Relaxed structures from a DFT study of HCOOH adsorbed on Ru(0001) precovered with 2.9 CH2CHCH2 per nm²

They can include metastable forms and reference structures, such as a clean host or a free molecule. Learned potentials proposed many of the starting structures, and made any amorphous part.

A slab (C10H17O2Ru64), relaxed in rev-vdW-DF2 with the first 32 atoms held:
93
Lattice="10.8425 0 0 -5.4212 9.3898 0 0 0 25" pbc="T T F"
Ru 0 1.565 6
Ru 2.711 1.565 6
Ru 5.421 1.565 6
Ru 8.132 1.565 6
Ru -1.355 3.912 6
Ru 1.355 3.912 6
Ru 4.066 3.912 6
Ru 6.777 3.912 6
Ru -2.711 6.26 6
Ru 0 6.26 6
Ru 2.711 6.26 6
Ru 5.421 6.26 6
Ru -4.066 8.607 6
Ru -1.355 8.607 6
Ru 1.355 8.607 6
Ru 4.066 8.607 6
Ru 1.355 0.783 8.138
Ru 4.066 0.783 8.138
Ru 6.777 0.783 8.138
Ru 9.487 0.783 8.138
Ru 0 3.13 8.138
Ru 2.711 3.13 8.138
Ru 5.421 3.13 8.138
Ru 8.132 3.13 8.138
Ru -1.355 5.477 8.138
Ru 1.355 5.477 8.138
Ru 4.066 5.477 8.138
Ru 6.777 5.477 8.138
Ru -2.711 7.825 8.138
Ru 0 7.825 8.138
Ru 2.711 7.825 8.138
Ru 5.421 7.825 8.138
Ru 5.423 1.56 10.25
Ru 5.434 6.268 10.245
Ru 0.01 1.566 10.276
Ru 2.712 1.562 10.266
Ru 8.148 1.566 10.284
Ru -1.34 3.902 10.288
Ru 1.362 3.909 10.279
Ru 4.072 3.916 10.259
Ru 6.768 3.921 10.27
Ru -2.716 6.258 10.265
Ru 0.003 6.255 10.251
Ru 2.707 6.26 10.267
Ru -4.062 8.605 10.26
Ru -1.35 8.6 10.266
Ru 1.357 8.606 10.277
Ru 4.084 8.612 10.274
Ru 1.395 0.805 12.319
Ru 4.049 0.799 12.305
Ru 6.759 0.789 12.303
Ru 2.712 3.125 12.311
Ru 8.126 3.159 12.321
Ru -1.32 5.495 12.298
Ru 1.399 5.463 12.305
Ru 4.042 5.459 12.295
Ru 2.694 7.804 12.297
Ru 9.462 0.756 12.383
Ru 0.031 3.15 12.398
Ru 5.385 3.106 12.428
Ru 6.813 5.423 12.361
Ru 0.026 7.82 12.395
Ru 5.392 7.781 12.385
Ru -2.707 7.855 12.367
C 7.225 4.363 14.241
H 1.918 2.25 14.328
H 8.037 3.566 14.326
C -1.118 7.159 14.388
C 9.262 0.514 14.528
C 5.655 2.377 14.495
C 5.894 3.788 14.489
H -1.148 6.049 14.479
C 4.958 7.635 14.513
C -2.384 7.858 14.501
C 5.014 9.068 14.51
H 6.527 1.718 14.641
O -0.135 3.437 14.595
C 0.164 7.771 14.57
H 0.562 0.144 14.735
H 8.336 0.002 14.827
H 3.976 7.199 14.752
H 5.133 4.444 14.925
H 7.555 5.164 14.921
H 0.989 7.124 14.885
H -2.308 8.873 14.917
H 9.361 1.506 14.975
H 4.738 2.009 14.965
H 5.781 7.094 14.985
H -3.191 7.284 14.966
H 0.177 8.769 15.022
O 1.764 2.438 15.349
C 0.649 3.105 15.495
H 0.439 3.377 16.543

A slab (C10H17O2Ru64), relaxed in rev-vdW-DF2 with the first 32 atoms held:
93
Lattice="10.8425 0 0 -5.4212 9.3898 0 0 0 25" pbc="T T F"
Ru 0 1.565 6
Ru 2.711 1.565 6
Ru 5.421 1.565 6
Ru 8.132 1.565 6
Ru -1.355 3.912 6
Ru 1.355 3.912 6
Ru 4.066 3.912 6
Ru 6.777 3.912 6
Ru -2.711 6.26 6
Ru 0 6.26 6
Ru 2.711 6.26 6
Ru 5.421 6.26 6
Ru -4.066 8.607 6
Ru -1.355 8.607 6
Ru 1.355 8.607 6
Ru 4.066 8.607 6
Ru 1.355 0.783 8.138
Ru 4.066 0.783 8.138
Ru 6.777 0.783 8.138
Ru 9.487 0.783 8.138
Ru 0 3.13 8.138
Ru 2.711 3.13 8.138
Ru 5.421 3.13 8.138
Ru 8.132 3.13 8.138
Ru -1.355 5.477 8.138
Ru 1.355 5.477 8.138
Ru 4.066 5.477 8.138
Ru 6.777 5.477 8.138
Ru -2.711 7.825 8.138
Ru 0 7.825 8.138
Ru 2.711 7.825 8.138
Ru 5.421 7.825 8.138
Ru 8.137 1.561 10.233
Ru 0.012 1.563 10.279
Ru 2.723 1.564 10.28
Ru 5.428 1.56 10.257
Ru -1.357 3.922 10.269
Ru 1.366 3.914 10.277
Ru 4.06 3.914 10.26
Ru 6.791 3.923 10.256
Ru -2.698 6.271 10.262
Ru 0 6.255 10.274
Ru 2.714 6.259 10.265
Ru 5.42 6.268 10.272
Ru -4.052 8.603 10.289
Ru -1.352 8.61 10.265
Ru 1.363 8.601 10.269
Ru 4.071 8.606 10.271
Ru 6.781 0.796 12.291
Ru 9.469 0.79 12.313
Ru 2.707 3.089 12.342
Ru 0.021 3.177 12.316
Ru 1.386 5.485 12.311
Ru 4.095 5.478 12.339
Ru 6.795 5.526 12.31
Ru -2.709 7.802 12.324
Ru 5.433 7.82 12.315
Ru 1.338 0.74 12.391
Ru 4.053 0.836 12.367
Ru 8.136 3.111 12.395
Ru 5.446 3.161 12.356
Ru -1.33 5.427 12.388
Ru 2.74 7.837 12.383
Ru -0.011 7.851 12.369
C 3.808 2.24 14.218
C -0.9 4.193 14.235
C 5.131 4.403 14.213
C 8.527 2.071 14.304
H -0.008 3.49 14.336
H 4.154 4.966 14.341
H -4.048 7.916 14.316
H 9.462 1.464 14.399
H 2.865 2.83 14.423
C 1.386 7.171 14.393
C 5.044 2.982 14.465
C 8.669 3.5 14.468
H 1.377 6.058 14.468
C 0.118 7.841 14.531
O 1.151 0.908 14.595
C 2.67 7.8 14.55
H 5.958 4.946 14.692
H 3.704 1.284 14.759
H 7.676 1.589 14.799
H -0.67 5.034 14.907
H 3.485 7.171 14.921
H -0.72 7.252 14.915
H 7.899 4.036 15.031
H 2.662 8.8 14.998
H 0.162 8.852 14.959
H 5.827 2.507 15.063
O -4.143 8.146 15.335
C 1.146 0.048 15.485
H 1.013 0.347 16.54

A slab (C10H17O2Ru64), relaxed in rev-vdW-DF2 with the first 32 atoms held:
93
Lattice="10.8425 0 0 -5.4212 9.3898 0 0 0 25" pbc="T T F"
Ru 0 1.565 6
Ru 2.711 1.565 6
Ru 5.421 1.565 6
Ru 8.132 1.565 6
Ru -1.355 3.912 6
Ru 1.355 3.912 6
Ru 4.066 3.912 6
Ru 6.777 3.912 6
Ru -2.711 6.26 6
Ru 0 6.26 6
Ru 2.711 6.26 6
Ru 5.421 6.26 6
Ru -4.066 8.607 6
Ru -1.355 8.607 6
Ru 1.355 8.607 6
Ru 4.066 8.607 6
Ru 1.355 0.783 8.138
Ru 4.066 0.783 8.138
Ru 6.777 0.783 8.138
Ru 9.487 0.783 8.138
Ru 0 3.13 8.138
Ru 2.711 3.13 8.138
Ru 5.421 3.13 8.138
Ru 8.132 3.13 8.138
Ru -1.355 5.477 8.138
Ru 1.355 5.477 8.138
Ru 4.066 5.477 8.138
Ru 6.777 5.477 8.138
Ru -2.711 7.825 8.138
Ru 0 7.825 8.138
Ru 2.711 7.825 8.138
Ru 5.421 7.825 8.138
Ru -1.351 3.912 10.249
Ru 0.019 1.561 10.296
Ru 2.717 1.551 10.291
Ru 5.418 1.556 10.272
Ru 8.145 1.563 10.262
Ru 1.362 3.907 10.26
Ru 4.074 3.896 10.259
Ru 6.775 3.907 10.263
Ru 0.003 6.243 10.28
Ru -2.7 6.253 10.269
Ru 2.703 6.26 10.268
Ru 5.425 6.263 10.256
Ru -4.061 8.602 10.289
Ru -1.348 8.611 10.266
Ru 1.358 8.597 10.257
Ru 4.067 8.6 10.255
Ru 9.508 0.745 12.315
Ru 2.723 3.145 12.321
Ru 5.471 3.146 12.327
Ru 8.134 3.138 12.316
Ru 1.352 5.468 12.311
Ru -2.75 7.796 12.312
Ru -0.049 7.83 12.336
Ru 2.719 7.842 12.341
Ru 5.431 7.82 12.308
Ru 1.371 0.749 12.401
Ru 4.096 0.713 12.369
Ru 6.812 0.797 12.363
Ru -0.008 3.129 12.359
Ru 6.707 5.446 12.363
Ru -1.366 5.481 12.389
Ru 4.023 5.49 12.36
C 5.69 4.541 14.239
C 3.15 4.671 14.238
C -0.17 9.199 14.225
C 2.367 9.294 14.202
C -1.427 4.032 14.342
H -4.117 7.925 14.279
H 2.399 8.165 14.345
H 5.554 3.421 14.372
H 8.417 3.518 14.394
H 3.098 3.55 14.37
H -0.104 8.083 14.408
C 6.505 0.52 14.473
C -0.277 3.172 14.499
C 4.444 5.274 14.473
O 1.581 0.889 14.611
C -1.428 5.45 14.564
H 8.661 0.372 14.685
H 2.286 5.169 14.705
H 4.374 0.183 14.78
H -0.495 2.159 14.848
H 6.544 4.827 14.872
H -2.352 5.917 14.916
H 0.592 3.61 15.005
H -0.524 5.857 15.031
H 4.494 6.217 15.026
H 6.481 1.435 15.073
O -4.039 8.12 15.313
C 1.546 0.019 15.488
H 1.663 0.297 16.551

A slab (C10H17O2Ru64), relaxed in rev-vdW-DF2 with the first 32 atoms held:
93
Lattice="10.8425 0 0 -5.4212 9.3898 0 0 0 25" pbc="T T F"
Ru 0 1.565 6
Ru 2.711 1.565 6
Ru 5.421 1.565 6
Ru 8.132 1.565 6
Ru -1.355 3.912 6
Ru 1.355 3.912 6
Ru 4.066 3.912 6
Ru 6.777 3.912 6
Ru -2.711 6.26 6
Ru 0 6.26 6
Ru 2.711 6.26 6
Ru 5.421 6.26 6
Ru -4.066 8.607 6
Ru -1.355 8.607 6
Ru 1.355 8.607 6
Ru 4.066 8.607 6
Ru 1.355 0.783 8.138
Ru 4.066 0.783 8.138
Ru 6.777 0.783 8.138
Ru 9.487 0.783 8.138
Ru 0 3.13 8.138
Ru 2.711 3.13 8.138
Ru 5.421 3.13 8.138
Ru 8.132 3.13 8.138
Ru -1.355 5.477 8.138
Ru 1.355 5.477 8.138
Ru 4.066 5.477 8.138
Ru 6.777 5.477 8.138
Ru -2.711 7.825 8.138
Ru 0 7.825 8.138
Ru 2.711 7.825 8.138
Ru 5.421 7.825 8.138
Ru 4.064 3.908 10.25
Ru -0.001 1.546 10.278
Ru 2.71 1.551 10.288
Ru 5.419 1.569 10.259
Ru 8.141 1.564 10.276
Ru -1.351 3.899 10.264
Ru 1.353 3.917 10.269
Ru 6.779 3.899 10.252
Ru 2.715 6.242 10.28
Ru -2.713 6.262 10.255
Ru 0.003 6.257 10.27
Ru 5.42 6.251 10.271
Ru -4.064 8.611 10.285
Ru -1.351 8.598 10.254
Ru 1.361 8.591 10.262
Ru 4.066 8.615 10.257
Ru 4.045 0.749 12.308
Ru 0.042 3.131 12.324
Ru 2.724 3.122 12.311
Ru 8.142 3.135 12.325
Ru 6.77 5.498 12.298
Ru -2.723 7.827 12.311
Ru -0.007 7.832 12.328
Ru 2.763 7.826 12.322
Ru 5.463 7.802 12.309
Ru 9.436 0.71 12.381
Ru 1.357 0.758 12.395
Ru 6.735 0.773 12.369
Ru 5.418 3.14 12.365
Ru 1.283 5.412 12.367
Ru -1.415 5.484 12.386
Ru 4.051 5.484 12.393
C 0.366 4.497 14.239
C 3.047 9.205 14.237
H 0.207 3.374 14.348
C -2.173 4.674 14.294
H -4.036 8.061 14.314
C 0.508 9.285 14.258
H 8.602 3.556 14.399
C 4.059 4.099 14.38
H 2.944 8.086 14.373
H 0.499 8.163 14.366
C 7.21 0.527 14.473
C 5.262 3.306 14.511
H 3.099 3.532 14.454
C -0.867 5.25 14.488
O 1.35 1.044 14.612
C 3.988 5.516 14.57
H 5.053 0.347 14.741
H 7.826 5.19 14.769
H 9.33 0.122 14.853
H 5.102 2.312 14.936
H 1.219 4.732 14.894
H 3.037 5.927 14.917
H 7.242 1.469 15.028
H 6.11 3.827 14.971
H 4.868 6 15.009
H -0.797 6.195 15.034
O -4.037 8.278 15.342
C 1.372 0.187 15.504
H 1.389 0.49 16.566

A slab (C10H17O2Ru64), relaxed in rev-vdW-DF2 with the first 32 atoms held:
93
Lattice="10.8425 0 0 -5.4212 9.3898 0 0 0 25" pbc="T T F"
Ru 0 1.565 6
Ru 2.711 1.565 6
Ru 5.421 1.565 6
Ru 8.132 1.565 6
Ru -1.355 3.912 6
Ru 1.355 3.912 6
Ru 4.066 3.912 6
Ru 6.777 3.912 6
Ru -2.711 6.26 6
Ru 0 6.26 6
Ru 2.711 6.26 6
Ru 5.421 6.26 6
Ru -4.066 8.607 6
Ru -1.355 8.607 6
Ru 1.355 8.607 6
Ru 4.066 8.607 6
Ru 1.355 0.783 8.138
Ru 4.066 0.783 8.138
Ru 6.777 0.783 8.138
Ru 9.487 0.783 8.138
Ru 0 3.13 8.138
Ru 2.711 3.13 8.138
Ru 5.421 3.13 8.138
Ru 8.132 3.13 8.138
Ru -1.355 5.477 8.138
Ru 1.355 5.477 8.138
Ru 4.066 5.477 8.138
Ru 6.777 5.477 8.138
Ru -2.711 7.825 8.138
Ru 0 7.825 8.138
Ru 2.711 7.825 8.138
Ru 5.421 7.825 8.138
Ru 0.009 1.561 10.232
Ru 8.133 1.544 10.271
Ru 2.719 1.564 10.265
Ru 5.433 1.553 10.269
Ru -1.354 3.915 10.279
Ru 1.357 3.903 10.265
Ru 4.065 3.908 10.262
Ru 6.777 3.922 10.284
Ru 2.711 6.244 10.258
Ru -2.709 6.257 10.264
Ru 0.009 6.255 10.27
Ru 5.424 6.26 10.263
Ru -4.061 8.599 10.254
Ru -1.347 8.618 10.287
Ru 1.351 8.605 10.27
Ru 4.072 8.602 10.293
Ru 1.345 0.78 12.289
Ru -0.012 3.128 12.33
Ru 5.404 3.147 12.31
Ru 8.094 3.113 12.322
Ru -1.335 5.465 12.306
Ru 4.061 5.463 12.3
Ru -2.716 7.827 12.314
Ru -0.024 7.806 12.334
Ru 2.707 7.791 12.335
Ru 4.052 0.777 12.369
Ru 6.82 0.836 12.374
Ru 9.523 0.785 12.387
Ru 2.694 3.148 12.376
Ru 1.355 5.513 12.372
Ru 6.787 5.463 12.386
Ru 5.424 7.814 12.364
C 7.72 1.778 14.245
C -0.565 1.69 14.267
H 7.841 2.903 14.347
C 1.128 6.418 14.294
C -3.993 6.93 14.349
O 0.023 7.194 14.324
C 4.01 2.302 14.385
H -0.529 2.812 14.369
H 5.004 2.81 14.442
H -3.051 7.538 14.41
C 4.008 0.873 14.532
C 8.986 1.071 14.468
C 2.862 3.155 14.537
C 7.02 5.52 14.545
O 2.333 7.325 14.488
C 5.607 7.646 14.51
H 0.293 1.22 14.764
H -2.821 5.193 14.848
H 4.92 0.385 14.889
H 6.886 1.523 14.919
H 3.068 4.18 14.869
H 4.777 7.072 14.94
H 1.946 8.12 14.918
H 5.705 8.646 14.942
H 8.97 0.134 15.034
H 3.096 0.443 14.964
H 1.988 2.711 15.027
H 6.204 4.99 15.052
H 1.172 5.684 15.125
